Relaxed structures from a DFT study of these cases:
- Fe on Ga's site with added H near the interface of amorphous HfO2 on amorphous InGaZnO4
- Fe on Ga's site near the interface of amorphous HfO2 on amorphous InGaZnO4

They can include metastable forms and reference structures, such as a clean host or a free molecule. Learned potentials proposed many of the starting structures, and made any amorphous part.

A periodic cell (FeGa19Hf40In20O160Zn20, charge +2, net moment 3 μB), relaxed in r2SCAN:
260
Lattice="11 0 0 0 11 0 0 0 26.3517" pbc="T T T"
O 7.832 1.024 0.051
O 6.024 8.378 0.099
In 1.72 9.334 0.231
O 5.171 0.075 0.448
O 4.35 5.707 0.457
Ga 0.917 4.376 0.707
O 3.41 8.238 0.719
In 9.466 2.192 0.85
O 10.418 5.642 0.931
Zn 5.252 2.019 0.982
O 0.188 8.019 1.1
O 7.607 9.767 1.539
Zn 7.001 7.545 1.601
O 7.181 5.446 1.701
In 4.835 9.584 1.824
O 0.742 10.341 1.837
In 1.897 1.07 1.912
O 1.932 5.473 1.901
In 9.694 9.606 1.852
O 0.895 2.948 2.037
Zn 7.261 0.591 2.084
O 3.694 2.154 2.199
O 6.654 2.443 2.324
Ga 8.996 5.529 2.276
O 8.801 7.473 2.328
Ga 0.621 6.777 2.411
In 3.601 6.712 2.46
O 9.25 0.876 2.632
O 9.247 3.669 2.629
O 5.394 7.787 2.812
O 3.189 10.446 2.84
Zn 2.926 3.782 2.864
Zn 6.167 4.211 2.873
O 1.89 7.854 3.191
O 5.845 10.877 3.427
O 4.497 4.891 3.451
O 10.476 5.94 3.644
Ga 1.562 9.658 3.59
Zn 4.217 0.942 3.722
Zn 8.137 2.478 3.83
In 0.108 3.866 3.815
O 10.349 9.341 3.924
O 1.213 0.655 4.103
O 7.707 6.005 4.545
In 9.168 7.632 4.527
In 10.177 0.417 4.602
O 2.01 4.078 4.576
In 5.864 7.222 4.782
O 3.72 6.872 4.893
Ga 6.825 10.401 4.881
O 6.764 3.283 5.031
O 7.337 8.688 5.021
O 8.15 0.707 5.245
O 10.181 2.661 5.205
O 3.74 1.738 5.405
O 2.079 9.479 5.447
In 3.672 4.833 5.544
Ga 7.278 4.817 5.889
In 2.021 0.639 6.1
Zn 5.425 2.177 6.068
Ga 3.01 8.039 6.095
O 5.651 5.63 6.308
O 5.98 0.069 6.41
O 9.921 7.539 6.494
O 10.947 10.753 6.502
O 4.755 8.474 6.75
Zn 0.402 8.813 6.776
Ga 10.617 3.075 6.951
Ga 7.729 0.997 7.097
O 0.071 4.782 7.442
O 8.338 4.896 7.402
O 1.836 7.438 7.359
Ga 4.857 10.132 7.538
O 0.985 1.94 7.602
O 3.306 4.533 7.576
Ga 9.758 6.112 7.595
O 6.446 2.266 7.717
Zn 5.544 6.953 7.746
O 3.141 10.76 7.747
O 9.178 2.178 7.776
Zn 1.745 5.628 8.069
O 8.422 10.619 8.109
In 10.388 0.398 8.438
O 7.201 7.252 8.69
O 0.58 9.536 8.843
In 7.801 3.471 8.939
Zn 1.976 2.301 9.167
O 5.703 10.406 9.172
Ga 4.184 4.547 9.275
O 4.527 6.452 9.301
O 10.248 6.683 9.342
In 7.605 9.155 9.262
Ga 2.349 10.014 9.273
Zn 5.478 1.483 9.402
O 3.897 2.686 9.562
O 6.086 4.464 10.009
O 3.622 8.911 9.987
O 2.397 5.425 10.103
Ga 10.893 8.333 10.085
O 2.111 0.482 10.306
O 7.139 1.954 10.3
O 10.088 0.945 10.4
Ga 3.154 7.158 10.544
O 8.986 3.973 10.624
In 6.343 6.559 10.562
O 9.266 9.037 10.622
Ga 9.618 5.696 10.791
O 1.323 2.803 10.943
Fe 4.989 9.93 11.011
O 1.394 7.914 11.091
O 6.445 8.748 11.067
O 4.993 0.687 11.281
In 8.323 0.658 11.367
Zn 0.609 0.55 11.564
In 3.307 1.879 11.576
Ga 1.695 4.458 11.637
O 8.183 6.461 11.629
Zn 6.808 3.359 11.722
O 10.991 5.235 11.915
O 4.547 6.789 11.932
O 3.484 3.95 12.132
In 9.905 3.223 12.459
In 8.631 8.462 12.605
O 4.381 9.561 12.622
O 0.197 9.897 12.552
O 7.961 2.168 12.891
Ga 4.468 5.23 12.9
Ga 1.036 8.299 12.973
O 7.998 10.496 13.008
O 6.196 4.546 13.14
O 10.806 1.524 13.18
O 2.676 0.977 13.333
O 2.01 6.661 13.45
O 10.389 7.462 13.411
Zn 5.51 8.175 13.357
O 1.159 3.888 13.578
Zn 7.78 5.799 13.73
O 7.221 7.631 13.84
O 9.387 4.587 13.995
Zn 10.315 10.713 13.993
Zn 3.314 10.289 14.148
Hf 0.218 5.693 14.154
Hf 1.447 2.102 14.469
Hf 7.434 0.959 14.618
O 4.267 5.509 14.73
O 1.897 8.871 14.667
O 5.668 2.25 15.047
O 4.676 8.271 15.161
Hf 2.991 7.109 15.255
Hf 5.683 4.223 15.396
O 8.986 10.876 15.38
O 0.687 0.301 15.511
O 8.44 2.347 15.725
O 7.346 5.207 15.686
O 6.101 10.825 15.706
O 2.893 2.611 15.83
O 1.64 5.634 15.832
O 0.109 2.78 15.92
O 10.189 6.001 15.928
O 3.384 10.706 16.052
Hf 9.181 4.253 16.211
Hf 4.536 1.257 16.506
Hf 10.013 1.155 16.583
Hf 5.806 9.02 16.703
Hf 1.303 9.718 16.711
O 7.492 8.058 16.914
O 2.392 7.856 17.099
O 10.801 8.25 17.121
O 5.386 4.261 17.325
Hf 1.767 3.343 17.468
Hf 0.591 6.397 17.452
O 10.876 4.317 17.656
O 5.043 7.371 17.806
O 10.484 10.591 17.823
O 5.853 1.447 18.024
O 8.294 4.613 17.976
Hf 6.742 6.102 18.123
Hf 9.03 8.749 18.124
O 3.472 2.264 18.247
O 9.333 1.985 18.3
O 2.254 10.241 18.335
O 5.118 9.878 18.489
O 1.03 1.946 18.622
O 2.104 5.134 18.55
O 7.974 10.407 18.557
Hf 3.544 8.478 18.985
Hf 5.22 3.199 19.128
O 8.102 7.179 19.184
Hf 9.815 3.789 19.319
O 10.577 6.1 19.323
Hf 9.653 0.424 19.636
Hf 6.305 0.22 19.724
Hf 2.548 0.829 19.652
O 5.844 5.293 19.691
O 1.661 7.75 19.664
O 9.966 8.877 19.975
O 6.839 2.496 20.149
O 4.553 1.25 20.354
Hf 1.379 5.745 20.375
O 0.498 0.148 20.601
O 8.632 4.788 20.576
O 4.278 7.586 20.638
O 2.991 9.903 20.594
O 4.153 3.819 20.749
O 0.43 4.008 20.724
O 9.681 2.196 20.764
O 8.092 0.157 20.917
Hf 9.248 6.713 20.907
Hf 0.79 9.101 21.018
O 2.258 1.974 21.356
O 5.965 9.907 21.433
Hf 4.669 5.704 21.549
Hf 7.504 3.533 21.726
O 0.158 7.007 21.75
Hf 0.374 2.21 21.864
O 7.862 7.807 21.874
O 2.552 5.936 21.982
Hf 4.163 9.217 22.231
Hf 4.115 2.297 22.266
O 6.485 5.195 22.325
Hf 7.882 9.777 22.392
O 2.068 8.672 22.59
O 10.043 9.541 22.565
O 3.997 0.206 22.826
O 6.137 2.394 22.856
O 8.941 5.676 22.907
O 4.131 4.265 23.145
O 5.075 7.368 23.127
O 8.677 2.905 23.248
Hf 1.513 6.953 23.449
O 0.612 0.806 23.456
O 0.382 3.383 23.517
Hf 7.225 6.732 23.565
O 8.496 0.121 23.997
O 7.247 8.751 24.119
O 3.271 2.139 24.273
Hf 9.704 4.396 24.321
Hf 10.382 10.415 24.361
O 6.099 0.271 24.536
O 3.902 9.269 24.526
Hf 7.284 1.961 24.557
O 0.064 6.026 24.606
O 2.927 6.308 24.727
Hf 4.106 0.252 24.854
O 0.595 8.63 24.879
Hf 1.185 2.063 25.014
O 5.778 5.779 24.998
Hf 4.018 4.258 25.077
O 8.419 6.338 25.323
Hf 4.508 7.452 25.311
O 8.273 3.55 25.629
O 5.572 3.013 25.683
Hf 7.242 10.01 25.788
O 10.748 0.835 25.908
Hf 10.126 7.284 25.87
O 9.277 9.258 25.9
O 10.765 3.372 25.954
O 2.282 3.687 25.991
O 2.361 0.409 26.1
Zn 7.006 4.875 26.226

A periodic cell (FeGa19Hf40In20O160Zn20, charge +1), relaxed in r2SCAN:
260
Lattice="11 0 0 0 11 0 0 0 26.3517" pbc="T T T"
O 7.872 1.051 0.066
O 6.05 8.407 0.108
In 1.718 9.324 0.236
O 4.384 5.711 0.434
O 5.177 0.094 0.472
Ga 0.878 4.342 0.716
O 3.433 8.274 0.664
In 9.537 2.166 0.885
O 10.39 5.61 0.893
Zn 5.225 2.03 0.988
O 0.202 7.973 1.125
O 7.629 9.782 1.538
Zn 6.974 7.511 1.594
O 7.186 5.442 1.667
In 4.835 9.572 1.821
In 1.882 1.05 1.905
In 9.693 9.556 1.863
O 0.737 10.304 1.857
O 0.746 2.846 1.985
O 1.844 5.364 2
Zn 7.258 0.603 2.069
O 3.654 2.166 2.204
Ga 8.997 5.52 2.228
In 3.629 6.61 2.186
O 8.775 7.458 2.325
O 6.594 2.431 2.376
Ga 0.646 6.774 2.475
O 9.218 3.676 2.637
O 9.236 0.887 2.661
Zn 6.161 4.236 2.825
O 5.346 7.749 2.788
O 3.197 10.454 2.84
Zn 2.952 3.789 2.909
O 1.983 7.831 3.135
O 5.844 10.86 3.412
O 4.515 4.899 3.483
Ga 1.612 9.621 3.578
Zn 4.232 0.949 3.711
O 10.457 5.936 3.652
Zn 8.123 2.471 3.828
In 0.096 3.849 3.787
O 10.311 9.297 3.937
O 1.212 0.622 4.102
O 7.648 5.97 4.543
In 9.101 7.601 4.524
In 10.175 0.386 4.588
O 1.988 3.985 4.602
In 5.765 7.147 4.746
Ga 6.816 10.358 4.862
O 3.65 6.802 4.989
O 7.257 8.626 5.015
O 6.804 3.224 5.099
O 8.156 0.648 5.243
O 10.185 2.647 5.2
O 3.734 1.727 5.405
O 2.04 9.432 5.45
In 3.634 4.787 5.579
Ga 7.256 4.797 5.906
In 2.004 0.632 6.087
Zn 5.427 2.148 6.063
Ga 2.972 8.007 6.144
O 5.622 5.577 6.346
O 5.962 0.065 6.368
O 9.895 7.527 6.489
O 10.939 10.756 6.505
O 4.722 8.461 6.748
Zn 0.364 8.814 6.756
Ga 10.616 3.072 6.938
Ga 7.727 0.986 7.071
O 8.312 4.912 7.427
O 1.799 7.457 7.441
O 0.059 4.777 7.455
Ga 4.844 10.128 7.495
O 0.977 1.937 7.609
O 3.253 4.486 7.619
Ga 9.748 6.106 7.599
O 6.436 2.225 7.734
Zn 5.527 6.951 7.733
O 3.117 10.741 7.723
O 9.167 2.187 7.768
Zn 1.725 5.63 8.107
O 8.425 10.623 8.101
In 10.378 0.414 8.439
O 7.148 7.286 8.731
In 7.773 3.454 8.932
O 0.559 9.556 8.855
O 5.673 10.365 9.114
Zn 1.994 2.315 9.155
Ga 4.176 4.533 9.287
O 4.477 6.467 9.284
In 7.543 9.204 9.263
Ga 2.334 10.023 9.254
Zn 5.483 1.396 9.391
O 10.223 6.686 9.351
O 3.916 2.654 9.584
O 6.06 4.478 9.985
O 3.631 8.938 10.02
O 2.388 5.4 10.137
Ga 10.863 8.345 10.079
O 2.111 0.477 10.3
O 7.106 1.958 10.327
O 10.063 0.966 10.404
In 6.309 6.558 10.56
Ga 3.136 7.135 10.571
O 9.23 9.05 10.622
O 8.909 3.992 10.656
Ga 9.585 5.705 10.801
O 1.328 2.782 10.94
Fe 4.877 9.834 11.011
O 1.393 7.929 11.061
O 6.372 8.894 11.097
O 4.982 0.547 11.229
In 8.299 0.652 11.372
Zn 0.601 0.592 11.551
In 3.337 1.844 11.562
O 8.152 6.507 11.619
Zn 6.831 3.385 11.717
Ga 1.693 4.425 11.659
O 10.969 5.213 11.903
O 4.555 6.757 11.9
O 3.498 3.916 12.142
In 9.882 3.229 12.47
O 0.207 9.916 12.539
In 8.661 8.485 12.626
O 4.245 9.448 12.645
O 7.961 2.168 12.9
Ga 4.469 5.218 12.896
Ga 1.063 8.324 12.958
O 8.016 10.505 13.028
O 6.207 4.558 13.131
O 10.819 1.548 13.184
O 2.689 1.002 13.328
O 2.019 6.678 13.423
O 10.409 7.476 13.381
Zn 5.527 8.269 13.404
O 1.175 3.912 13.576
Zn 7.76 5.821 13.738
O 7.224 7.66 13.833
O 9.384 4.613 13.989
Zn 10.343 10.737 13.995
Hf 0.225 5.713 14.144
Zn 3.313 10.301 14.136
Hf 1.468 2.122 14.472
Hf 7.449 0.969 14.633
O 4.266 5.516 14.719
O 1.883 8.874 14.677
O 5.679 2.261 15.054
Hf 2.999 7.133 15.246
O 4.697 8.262 15.215
Hf 5.677 4.234 15.407
O 9.009 10.893 15.384
O 0.707 0.322 15.505
O 8.457 2.364 15.726
O 7.344 5.218 15.678
O 6.113 10.834 15.71
O 2.911 2.634 15.832
O 1.647 5.662 15.814
O 0.125 2.799 15.913
O 10.198 6.023 15.914
O 3.386 10.727 16.037
Hf 9.19 4.275 16.205
Hf 4.546 1.267 16.516
Hf 10.033 1.175 16.586
Hf 5.831 9.033 16.731
Hf 1.32 9.738 16.715
O 7.519 8.074 16.904
O 2.409 7.87 17.098
O 10.816 8.267 17.115
O 5.383 4.259 17.328
Hf 0.605 6.417 17.447
Hf 1.781 3.359 17.475
O 10.889 4.337 17.642
O 5.075 7.388 17.834
O 10.507 10.61 17.814
O 5.863 1.461 18.028
O 8.305 4.62 17.96
Hf 6.751 6.108 18.139
Hf 9.046 8.763 18.124
O 9.343 1.989 18.3
O 3.479 2.276 18.253
O 2.272 10.27 18.331
O 2.118 5.152 18.54
O 5.128 9.9 18.497
O 1.035 1.974 18.63
O 7.985 10.418 18.553
Hf 3.558 8.494 18.994
Hf 5.224 3.207 19.152
O 8.118 7.19 19.179
Hf 9.838 3.789 19.309
O 10.591 6.125 19.309
Hf 9.675 0.424 19.642
Hf 6.321 0.242 19.739
Hf 2.567 0.843 19.675
O 5.842 5.292 19.681
O 1.668 7.772 19.655
O 9.985 8.931 19.962
O 6.852 2.498 20.157
O 4.567 1.267 20.359
Hf 1.393 5.77 20.37
O 8.639 4.784 20.539
O 0.524 0.166 20.599
O 4.275 7.585 20.627
O 3.007 9.919 20.594
O 0.441 4.032 20.71
O 9.7 2.207 20.761
O 4.171 3.826 20.783
O 8.114 0.17 20.92
Hf 9.262 6.7 20.904
Hf 0.801 9.12 21.024
O 2.276 1.994 21.372
O 5.987 9.919 21.429
Hf 4.681 5.717 21.581
Hf 7.539 3.535 21.731
O 0.171 7.025 21.736
O 7.903 7.829 21.847
Hf 0.389 2.237 21.872
O 2.558 5.936 21.979
Hf 4.186 9.224 22.242
Hf 4.129 2.33 22.317
O 6.52 5.2 22.274
Hf 7.9 9.778 22.391
O 2.084 8.688 22.588
O 10.07 9.553 22.561
O 4.032 0.22 22.831
O 6.163 2.415 22.871
O 8.968 5.654 22.859
O 5.088 7.384 23.074
O 4.155 4.284 23.205
O 8.713 2.899 23.255
O 0.611 0.813 23.447
Hf 1.536 6.964 23.448
O 0.411 3.399 23.514
Hf 7.255 6.723 23.55
O 8.512 0.118 24.012
O 7.255 8.759 24.113
O 3.26 2.115 24.289
Hf 9.695 4.42 24.339
Hf 10.398 10.418 24.366
O 3.962 9.262 24.499
O 6.117 0.303 24.569
Hf 7.31 1.989 24.576
O 0.101 6.021 24.596
O 2.956 6.338 24.698
Hf 4.12 0.236 24.863
O 5.892 5.841 24.873
O 0.613 8.63 24.879
Hf 1.202 2.064 25
Hf 4.005 4.348 25.172
O 8.489 6.342 25.263
Hf 4.583 7.421 25.305
O 8.247 3.596 25.613
O 5.571 3.066 25.724
Hf 7.27 10.021 25.788
O 10.789 0.81 25.915
O 10.749 3.351 25.92
Hf 10.156 7.274 25.86
O 9.299 9.25 25.903
O 2.266 3.685 26.013
O 2.377 0.386 26.113
Zn 6.872 4.84 26.216

A periodic cell (FeGa19Hf40In20O160Zn20, charge -1, net moment 4 μB), relaxed in r2SCAN:
260
Lattice="11 0 0 0 11 0 0 0 26.3517" pbc="T T T"
O 7.877 1.054 0.045
O 6.057 8.395 0.096
In 1.728 9.312 0.235
O 4.377 5.708 0.423
O 5.179 0.085 0.452
Ga 0.862 4.342 0.712
O 3.444 8.265 0.661
In 9.536 2.164 0.899
O 10.362 5.591 0.868
Zn 5.237 2.027 0.997
O 0.219 7.955 1.114
O 7.619 9.791 1.524
Zn 6.977 7.504 1.598
O 7.179 5.432 1.693
In 4.844 9.572 1.82
O 0.743 10.296 1.834
In 1.877 1.047 1.91
In 9.693 9.572 1.859
O 0.737 2.843 1.97
O 1.84 5.371 1.974
Zn 7.273 0.607 2.075
O 3.655 2.159 2.185
Ga 8.995 5.521 2.233
In 3.649 6.596 2.209
O 6.633 2.431 2.337
O 8.791 7.471 2.286
Ga 0.664 6.779 2.478
O 9.267 0.846 2.633
O 9.223 3.667 2.641
O 5.363 7.758 2.784
O 3.199 10.45 2.82
Zn 2.958 3.777 2.904
Zn 6.206 4.212 2.935
O 1.998 7.836 3.126
O 4.507 4.896 3.449
O 5.842 10.87 3.393
O 10.459 5.942 3.63
Ga 1.613 9.623 3.58
Zn 4.224 0.942 3.713
In 0.103 3.852 3.791
Zn 8.153 2.46 3.861
O 10.346 9.299 3.919
O 1.224 0.625 4.084
O 7.668 6.007 4.518
In 9.127 7.618 4.517
In 10.191 0.385 4.599
O 1.994 4.013 4.58
In 5.79 7.21 4.767
Ga 6.829 10.402 4.848
O 6.759 3.304 5.001
O 3.674 6.823 4.96
O 7.299 8.677 4.977
O 8.161 0.708 5.215
O 10.194 2.642 5.194
O 3.732 1.746 5.383
O 2.07 9.445 5.437
In 3.661 4.802 5.561
Ga 7.272 4.831 5.885
In 2.02 0.639 6.093
Zn 5.415 2.195 6.069
Ga 3.001 8.02 6.135
O 5.968 0.107 6.336
O 5.649 5.621 6.325
O 9.923 7.541 6.471
O 10.963 10.76 6.498
O 4.762 8.483 6.723
Zn 0.392 8.82 6.779
Ga 10.634 3.073 6.942
Ga 7.733 1.002 7.083
O 0.083 4.788 7.412
O 8.346 4.912 7.385
O 1.823 7.452 7.413
Ga 4.877 10.156 7.487
O 0.997 1.941 7.617
O 3.282 4.502 7.592
Ga 9.77 6.118 7.58
O 6.462 2.279 7.694
Zn 5.558 6.973 7.739
O 3.142 10.746 7.713
O 9.19 2.185 7.762
Zn 1.746 5.624 8.092
O 8.457 10.608 8.054
In 10.393 0.416 8.449
O 7.204 7.279 8.695
O 0.591 9.56 8.843
In 7.803 3.492 8.924
O 5.746 10.434 9.066
Zn 2.028 2.271 9.174
Ga 4.201 4.531 9.271
O 4.526 6.435 9.277
O 10.274 6.69 9.324
In 7.575 9.203 9.263
Ga 2.377 10.002 9.255
Zn 5.503 1.411 9.435
O 3.936 2.67 9.56
O 6.094 4.467 10.04
O 3.631 8.887 9.972
O 2.398 5.401 10.117
Ga 10.907 8.345 10.075
O 2.18 0.464 10.312
O 7.186 1.968 10.262
O 10.088 0.945 10.428
O 9.083 3.966 10.543
Ga 3.15 7.146 10.534
In 6.343 6.586 10.559
O 9.286 9.042 10.616
Ga 9.655 5.694 10.767
O 1.351 2.751 10.965
O 1.391 7.905 11.091
O 6.534 8.761 11.12
Fe 4.937 9.877 11.107
In 8.282 0.615 11.341
O 5.113 0.732 11.374
Zn 0.649 0.617 11.561
In 3.397 1.847 11.593
Ga 1.703 4.414 11.642
O 8.197 6.402 11.626
Zn 6.685 3.281 11.709
O 0.009 5.226 11.919
O 4.546 6.769 11.905
O 3.496 3.931 12.142
In 9.833 3.211 12.415
In 8.55 8.425 12.541
O 0.31 9.971 12.587
O 4.211 9.457 12.781
O 7.904 2.147 12.881
Ga 4.462 5.235 12.892
Ga 1.043 8.329 12.969
O 8.115 10.495 13.049
O 10.767 1.566 13.213
O 6.174 4.508 13.153
O 2.653 1.021 13.35
O 10.38 7.489 13.373
Zn 5.471 8.214 13.436
O 2.006 6.701 13.463
O 1.192 3.925 13.6
Zn 7.758 5.769 13.689
O 7.178 7.595 13.826
Zn 10.226 10.718 13.929
O 9.387 4.583 13.978
Hf 0.215 5.719 14.121
Zn 3.25 10.319 14.174
Hf 1.417 2.127 14.459
Hf 7.421 0.968 14.625
O 4.25 5.513 14.725
O 1.84 8.857 14.757
O 5.652 2.255 15.066
Hf 2.977 7.128 15.277
O 4.696 8.214 15.294
Hf 5.669 4.234 15.391
O 8.964 10.881 15.41
O 0.672 0.322 15.533
O 8.429 2.356 15.716
O 7.341 5.2 15.669
O 6.086 10.831 15.718
O 2.873 2.615 15.85
O 1.64 5.645 15.839
O 0.086 2.803 15.932
O 10.19 6.014 15.907
O 3.359 10.722 16.077
Hf 9.185 4.265 16.187
Hf 4.515 1.268 16.519
Hf 10.005 1.158 16.575
Hf 1.292 9.736 16.715
Hf 5.818 9.039 16.751
O 7.502 8.062 16.915
O 2.389 7.851 17.145
O 10.789 8.26 17.129
O 5.378 4.272 17.33
Hf 0.586 6.412 17.444
Hf 1.757 3.356 17.473
O 10.876 4.341 17.653
O 10.469 10.603 17.831
O 5.072 7.398 17.889
O 5.841 1.466 18.034
O 8.299 4.616 17.954
Hf 6.733 6.104 18.134
Hf 9.025 8.759 18.131
O 9.323 1.986 18.3
O 3.461 2.282 18.266
O 2.239 10.262 18.352
O 5.099 9.911 18.518
O 1.018 1.977 18.647
O 2.105 5.146 18.555
O 7.952 10.41 18.564
Hf 3.534 8.498 19.004
Hf 5.21 3.214 19.147
O 8.104 7.183 19.184
Hf 9.815 3.787 19.3
O 10.578 6.128 19.316
Hf 9.652 0.429 19.641
Hf 6.298 0.244 19.743
Hf 2.546 0.843 19.676
O 5.829 5.294 19.687
O 1.653 7.773 19.688
O 9.964 8.918 19.973
O 6.835 2.504 20.158
O 4.549 1.268 20.368
Hf 1.377 5.767 20.373
O 8.619 4.785 20.533
O 0.497 0.169 20.605
O 4.255 7.591 20.646
O 2.988 9.925 20.611
O 0.417 4.033 20.717
O 9.674 2.212 20.765
O 4.154 3.828 20.782
O 8.096 0.173 20.925
Hf 9.25 6.697 20.903
Hf 0.78 9.122 21.036
O 2.259 1.995 21.377
O 5.974 9.917 21.437
Hf 4.668 5.718 21.582
Hf 7.533 3.534 21.733
O 0.153 7.02 21.749
O 7.892 7.825 21.85
Hf 0.369 2.241 21.871
O 2.543 5.932 21.982
Hf 4.173 9.221 22.248
Hf 4.117 2.33 22.314
O 6.508 5.198 22.274
Hf 7.892 9.775 22.391
O 2.07 8.686 22.597
O 10.065 9.547 22.561
O 4.02 0.22 22.832
O 6.151 2.418 22.865
O 8.953 5.641 22.854
O 5.082 7.379 23.079
O 4.144 4.285 23.203
O 8.703 2.895 23.261
O 0.599 0.812 23.442
O 0.397 3.399 23.513
Hf 1.521 6.961 23.451
Hf 7.244 6.719 23.554
O 8.508 0.11 24.004
O 7.248 8.758 24.108
O 3.251 2.116 24.285
Hf 9.675 4.425 24.351
Hf 10.39 10.413 24.371
O 3.958 9.261 24.499
O 6.113 0.305 24.555
Hf 7.298 1.996 24.58
O 0.087 6.02 24.598
O 2.947 6.336 24.693
Hf 4.114 0.237 24.863
O 5.889 5.832 24.876
O 0.605 8.624 24.879
Hf 1.19 2.058 24.997
Hf 3.991 4.345 25.171
O 8.481 6.348 25.251
Hf 4.579 7.413 25.314
O 8.218 3.614 25.608
O 5.557 3.056 25.716
Hf 7.261 10.024 25.785
O 10.783 0.802 25.908
O 10.731 3.337 25.913
Hf 10.146 7.272 25.87
O 9.293 9.249 25.9
O 2.246 3.69 25.996
O 2.371 0.384 26.098
Zn 6.832 4.83 26.254
